First-principles data

Calculations on ordered Ge0.5Si0.5C (P-4m2, #115) with GW (G0W0@r²SCAN) yield a calculated band gap of 2.39 eV.